First-principles data

Q: What does r2SCAN on r2SCAN+rVV10 geometries give for a surface Mo atom (bonded to H, O and 10 Mo; 1.1 Å below the adsorbate-free surface's top heavy atom) beside intact adsorbed SiHMe3 on Mo(110) slab with a p(2×1) array of O adatoms in threefold-coordinated hollows (½ monolayer) (adsorbed at an areal density of 0.89/nm²) (remark: at best metastable, as a reacted form is lower)?
A: The ground-state partial charge on Mo from Bader analysis is 0.44 e and the Bader charge of Mo with the core hole (hole charge included) is 0.00 e.

Task: estimate the r²SCAN result for a vacancy of Si in zinc-blende SiGe (space group F-43m) (an ordered alloy, in its lowest form at each charge) (remark: not checked against measurements).
Answer: lowest principal value of the defect elastic dipole, q = +1, Fermi energy at the valence-band maximum (expansion positive) -6.6 eV, elastic dipole P_mid (intermediate eigenvalue, positive for outward expansion of the crystal), charge +1, EF = VBM -5.9 eV and most positive principal value of the elastic dipole tensor for charge state +1, Fermi level pinned at the VBM (positive for an expansive defect) 0.2 eV

Q: What does HSE give for the F_O defect in amorphous InGaZnO4 (O site originally coordinated by Ga (1.83 Å) and three In (2.11, 2.18 and 2.27 Å)) (remark: a learned potential made the glass; not checked against measurements; one site in one model; includes a lasting rearrangement of the glass)?
A: The (+/−) CTL below the CBM is -0.84 eV.

Q: What does HSE06 on r2SCAN geometries give for a Zn atom (neighbours O at 1.90, 1.92, 1.99 and 2.12 Å; nearest metal Ga at 2.83 Å; 6.59 Å from the defect) at an O vacancy (charge +1; the missing O was bonded to 3 In and 1 Zn; nearest metals In at 2.3 Å, In at 2.4 Å, Zn at 2.5 Å, In at 2.8 Å and Ga at 3.0 Å) in amorphous multicomponent oxide with In, Ga and Zn cations in a mole ratio of 2:1:3 (remark: a learned potential made the glass; this form is never the stable one in HSE06)?
A: The s-channel spin population in the atom's projector augmented-wave sphere is -0.001 electrons, the p component of the local spin magnetization in the PAW sphere is -0.001 electrons and the d-orbital spin population in the atom's PAW sphere is 0.003 electrons.

Task: estimate the r²SCAN result for substitutional Al next to a H interstitial defect in carbon (C) (space group Fd-3m) (charge 0, Cs symmetry, local vibrational mode: the highest of 2, an asymmetric C-H-Al stretch).
Answer: H→D isotope shift of the defect's harmonic vibrational frequency -770.0 cm-1, harmonic isotopic frequency ratio ω_H/ωD (D substituted for the H atom of the defect) 1.370 and harmonic wavenumber shift on replacing ¹²C with ¹³C at a neighboring site 1.10 Å from the defect H atom -4.6 cm-1

Task: estimate the scalar-relativistic PBE0 result for an isolated neutral Ne–Mn atom pair (lowest potential curve found, separated-atom asymptote set to zero) (remark: not checked against measurements).
Answer: energy relative to the separated atoms at R = 0.125 Å 12095.1 eV, energy relative to the separated atoms at R = 0.15 Å 8751.6 eV, energy relative to the separated atoms at R = 0.2 Å 4979.8 eV, energy relative to the separated atoms at R = 0.25 Å 3105.0 eV, energy relative to the separated atoms at R = 0.3 Å 2086.8 eV and energy relative to the separated atoms at R = 0.35 Å 1468.6 eV

Task: estimate the r2SCAN+rVV10 result for H2O adsorbed on a full inhibitor layer of butanethiol (bound by BuSH → C4H9S* + ½ H2; 5.6 per nm²) on clean TiN(100) (slab cell with a surface area of 1.78 nm²) (remark: includes a rearrangement of the surface).
Answer: shortest distance from the molecule's O to the surface's Ti 2.08 angstrom, shortest distance from the molecule's H to the surface's S 1.89 angstrom, maximum fractional increase in the molecule's O-H bond length upon adsorption 7 % and q_Bader of the adsorbed molecule -0.07 e

Q: What does LDA give for polar orthorhombic Hf0.5Zr0.5O2 (space group 29) with cation-site Ba at 3.12% and compensating O vacancies on 1.56% of the O sublattice ((111) film, -2% epitaxial strain, one Zr16Hf15BaO63 SQS supercell) (remark: not checked against measurements)?
A: The cell parameter a is 5.172 angstrom, the cell parameter b is 4.965 angstrom and the unit-cell parameter c is 5.000 angstrom.

Task: estimate the ωB97M-V//r2SCAN+rVV10 result for the ligand transfer F* + SiBr4 → Br* + SiFBr3, which hands Br to a top Zn atom (originally bonded to 4 F and 1 O) on fluorinated wurtzite ZnO(10-10), with 11.9 F per nm² (1.34 nm² cell) (remark: r2SCAN+rVV10 missed its lab check on barriers; the surface is metastable, as it has a lower form).
Answer: activation energy Ea, referenced to the adsorbed state 0.42 eV, ETS − E_separated reactants -0.17 eV, backward barrier from the adsorbed product state 1.62 eV and overall energy barrier, desorption included (largest energy rise from any state to any later state) 0.55 eV

Q: What does r2SCAN+rVV10 give for an unsupported 6-cation-layer Hf0.5Zr0.5O2 (111) slab cleaved from the monoclinic P21/c phase (clean surfaces, Hf and Zr occupying alternate lattice planes) (remark: not checked against measurements; the k-mesh can miss a band edge)?
A: The E_vac − E_CBM(bulk) averaged over both faces is 3.03 eV.

Task: estimate the r²SCAN result for an O atom (bonded to 1 Ga and 2 Zn at 1.83 to 2.01 Å) in amorphous Ga-Zn-O with Ga:Zn = 1:2 (defect-free, melt-quenched sample 2) (remark: such values missed their lab check; a learned potential made the glass).
Answer: NQCC C_Q for ¹⁷O 3.92 MHz and electric-field-gradient (EFG) asymmetry η 0.76

Q: What does rev-vdW-DF2//r2SCAN+rVV10 give for CH3 on clean anatase TiO2(101) (molecular adsorbate, areal density 0.86 nm⁻²) (remark: not checked against measurements; a self-trapped state could be lower; the gap nearly closes, so it's sensitive to the cell and method)?
A: The electronic adsorption energy ΔE_ads, exothermic negative is -1.52 eV.

Task: estimate the transition-state theory on HSE06-D3(BJ)//r2SCAN+rVV10 result for the reaction CF3COOH → O2CCF3* + H* (opening one of the surface's Si-O bonds) on a-SiO2 (4.1 OH/nm²) (in-plane cell area 1.45 nm², pressure of the gas 10 Pa) (remark: r2SCAN+rVV10 missed its lab check on sticking probabilities; a lower path may exist; one patch of a glass that a learned potential made; the slab has a lower form; with estimated vibrations).
Answer: log10 of the forward rate constant from the adsorbed state (s⁻¹) at 250 °C -2.8

Task: estimate the rev-vdW-DF2 with HSE06 band edges result for an Ag interstitial defect in zincblende silicon carbide (chemical potentials referenced to the elemental phases) (remark: a lower state may be missing; not checked against measurements).
Answer: E_form (EF at midgap) 9.29 eV and lowest-formation-energy charge state at midgap 1 e

Q: What does HSE06 ΔSCF on r2SCAN geometries give for a Zn atom (neighbours O at 2.04, 2.04, 2.07 and 2.20 Å; H at 1.72 Å; nearest metal Zn at 2.86 Å; 1.72 Å from the defect) at an O vacancy holding two H (charge +2; as one H on metal and a hydroxyl; the missing O was bonded to 2 In and 2 Zn; nearest metals In at 2.0 Å, Zn at 2.1 Å, In at 2.7 Å, Zn at 3.3 Å and Zn at 3.4 Å) in amorphous In-Zn-O with In:Zn = 2:1 (remark: not checked against measurements; a learned potential made the glass; without the cell's charged background, about 0.2 eV higher per unit of positive charge)?
A: The core-electron binding energy shift ΔCEBE of Zn 2p from the Zn mean in the defect-free film is -0.02 eV.

Q: What does harmonic transition-state theory on RPBE//rev-vdW-DF2 give for the reaction Rh(EtCp)(cod)* → Rh(cyclo[C(CHCH3)CHCHCHCH])(cod)* + H* on Rh(111) precovered with 1.3 (EtCp) per nm² (1.57 nm² cell, cod: 1,5-cyclooctadiene) (remark: any barrier to entering the layer is left out; may be too fast, as any rise to the separated fragments isn't counted)?
A: The common logarithm of the reaction probability per surface collision from the gas phase at 300 °C, layer blocking not included is -19.2.